Formula & Symmetry & Case & Functional & Remark & Result \\
\hline
Zn(HO$_2$)(H$_2$O)$_5$+ + HO$_2$- = Zn(HO$_2$)$_2$(H$_2$O)$_3$ + 2 H$_2$O (in aqueous solution) & - & ligand, in any protonation state: peroxide & LC-ωPBE-D3(BJ)/SMD//B3LYP-D4 with no outer waters & the same calculation in ωB97M-V/SMD missed its lab check; the method's mean absolute error on like measurements is 8.8 log units & log10 of the binding constant at 25 °C 10.4 \\
Al(111)/w-GaN(0001)/Al(111) capacitor in short circuit & - & 8 cation planes thick, fcc Al strained to fit the film, single domain & PBEsol on r²SCAN+rVV10 geometries & the same calculation in HSE06 missed its lab check; an electrode reconstructed; an interface reacted; sensitive to the k-mesh; in GaN, electron barriers came out too high and hole barriers too low & electron barrier (interface that the polarization points away from) 0.40 eV; electron barrier (interface that the polarization points toward) 0.55 eV; hole barrier (interface that the polarization points away from) 1.52 eV; hole barrier (interface that the polarization points toward) 1.37 eV \\
aqueous cleavage of the Si-O bond of Si(OH)2-O in the ring Si(OH)2O(SiH2O)3 (a cluster model of SiO2) by OH⁻ & - & extra explicit waters: 3, etchant: 1 M, mechanism: associative & r²SCAN-D4/SMD//B3LYP-D4 & this method missed its lab check & Gibbs energy barrier at 25 °C (largest rise from the reactants or any minimum reached first) 65.2 kJ/mol; log10 of the Eyring rate per bond in s⁻¹ (25 °C, 1 mol/L of etchant) 1.4 \\
splitting of a free WO$_2$Cl$_2$ molecule into neutral WOCl$_2$ and O fragments & - & - & CCSD(T)//ωB97X-D3(BJ) & not checked against measurements; some of this molecule's thresholds have a large triples correction; a ground state's spin is unsure & bond dissociation energy at 0 K 7.10 eV \\
amorphous Si$_3$N$_4$ with 4.3×10¹⁴ cm⁻² NH$_2$ and 4.3×10¹⁴ cm⁻² NH & - & reaction N-H* + Ru(tmm)(CO)3 → N-Ru(CO)3(tmm·H)* (Ru(tmm)(CO)3 = tricarbonyl(trimethylenemethane)ruthenium) at a full inhibitor layer of 1,2,4-triazole (bound by triazole + NH2* → C2H2N3* + NH3; 3.4 per nm²), less one molecule per cell,, supercell area 1.16 nm², p$_{gas}$ = 10 Pa & transition-state theory on optB88-vdW//r²SCAN+rVV10 & not checked against measurements; its edge-sharing tetrahedra may be unusually reactive; one patch of a glass that a learned potential made; the slab has a lower form; with estimated vibrations & log10 of the rate constant of the reaction from the adsorbed state in s⁻¹ (250 °C) -4.1 \\
cubic Li$_2$AgSn & F$\bar{4}$3m & geometry optimized at the r²SCAN level & r²SCAN + SOC & - & product ρλ of resistivity and mean free path (constant mean free path) 12.4 ×10⁻¹⁶ Ω m² \\
a-InGaZnO$_4$ & - & O atom (bonded to 1 Ga and 3 Zn; 3.56 Å from the defect) at an O vacancy (charge +2; the missing O was bonded to 1 In, 1 Ga and 1 Zn; nearest metals In at 2.2 Å, Ga at 2.4 Å, Zn at 2.7 Å, Zn at 2.8 Å and In at 3.2 Å) & DFT-r2SCAN & not checked against measurements; a learned potential made the glass; without the cell's charged background, about 0.2 eV higher per unit of positive charge; with the core hole its sign may differ & initial-state O 1s binding-energy shift (relative to its element's mean in the defect-free film) 0.96 eV; initial-state O 1s binding-energy shift (relative to the same atom without the defect) 0.71 eV \\
amorphous multicomponent oxide with In, Ga and Zn cations in a mole ratio of 10:1:1 & - & O atom (bonded to 4 In; 2.68 Å from the defect) at an O vacancy (charge +2; the missing O was bonded to 4 In; nearest metals In at 2.3 Å, In at 2.4 Å, In at 2.4 Å, In at 2.8 Å and In at 3.4 Å) & HSE06 on r²SCAN geometries & such values missed their lab check; a learned potential made the glass; the sign means little, as η is near 1 & quadrupole coupling C_Q of ¹⁷O 2.21 MHz \\